Calculated properties

Calculations on Hf₂VFe₅B₂ (space group P4/mbm) with DFT (r2SCAN) (remark: metallic, and in good metals electrons carry most of the heat) yield a bulk/shear modulus ratio of 1.56, a longitudinal speed of sound of 6.50 km s⁻¹, a shear wave velocity of 3.82 km s⁻¹, an average acoustic velocity of 4.24 km s⁻¹, a Debye temperature θD of 565 K and an amorphous limit of the lattice thermal conductivity of 1.6 W m-1 K-1. With hybrid DFT (HSE06), we obtain for perovskite PrRuO₃ (remark: 4f moments left out) a maximum absolute local magnetic moment on Ru (atomic-sphere integration) of 0.62 μB. With DFT (r2SCAN), we obtain for BaPt₂GeSb (space group P2₁/m) (remark: metallic, and in good metals electrons carry most of the heat) a bulk/shear modulus ratio of 3.91, a longitudinal speed of sound of 3.39 km s⁻¹, a shear wave velocity of 1.48 km s⁻¹, an average acoustic velocity of 1.67 km s⁻¹, a Debye temperature θD of 176 K and an amorphous limit of the lattice thermal conductivity of 0.44 W m-1 K-1. With DFT (r2SCAN), we obtain for YNi₂Ge₂ (space group P4/nmm) a D(EF) of 0.53 per eV per atom. With DFT (r2SCAN), we obtain for V₂Co₃Ni₃ (space group Pmmm) a magnetization of 0.10 T and a spin polarization ratio at the Fermi level of -91 %. Calculations on Mg₃Rh₅Si₆ (space group Pmmn) with DFT (r2SCAN) yield a bare plasma frequency ωpl of 3.70 eV, a square root of the mean-square Fermi velocity of 6.08 ×10⁵ m/s, a ρ0 × λ of 23.6 ×10⁻¹⁶ Ω m², a ħω_p,min of 1.36 eV, a largest principal plasma frequency of 5.60 eV and a resistivity scaling figure of merit ρλ for the best axis of 11.2 ×10⁻¹⁶ Ω m². With DFT (r2SCAN), we obtain for NaBeSb (space group P6₃/mmc) a Bader partial charge averaged over Na sites of 0.84 e, a Bader partial charge averaged over Be sites of 1.45 e and a Bader partial charge averaged over Sb sites of -2.29 e. With r2SCAN+U, we obtain for AgCrPuO6 (space group P-31c) a NN Cr–O separation of 1.94 Å, a NN Pu–O separation of 2.02 Å and a NN Ag–O separation of 2.31 Å. Calculations on LaPt₄ZnAl₂ (space group R3̄m) with DFT (r2SCAN) yield a magnitude of the Zn quadrupole coupling constant of 0.955 MHz, a highest NQR transition frequency for Zn of 0.287 MHz, a Vzz at the Al nucleus of 2.12 ×10²¹ V/m², an Al-site field-gradient asymmetry parameter of 0.00, a magnitude of the Al quadrupole coupling constant of 7.51 MHz and a highest NQR transition frequency for Al of 2.25 MHz. With r2SCAN+rVV10, we obtain for TlAgThBr6 (space group P-31c) a Vzz at the Tl nucleus of -0.33 ×10²¹ V/m², a Tl-site field-gradient asymmetry parameter of 0.00, a Vzz at the Ag nucleus of -0.119 ×10²¹ V/m², an Ag-site field-gradient asymmetry parameter of 0.00, a Vzz at the Th nucleus of -5.26 ×10²¹ V/m² and a Th-site field-gradient asymmetry parameter of 0.00. With DFT (r2SCAN), we obtain for Ca₂Zn₃In (space group Fmmm) a Vzz at the In nucleus of 16.9 ×10²¹ V/m², an In-site field-gradient asymmetry parameter of 0.01, a magnitude of the In quadrupole coupling constant of 315 MHz and a highest NQR transition frequency for In of 52.5 MHz. With DFT (r2SCAN), we obtain for Cs₂KAuF₆ (space group Fm3̄m) an energy above hull (E_hull) of 25 meV per atom, an atomization energy per atom of 3.40 eV atom⁻¹, a calculated density of 5.12 g cm⁻³ and a ΔHf (incl. SOC) of -2.321 eV atom⁻¹.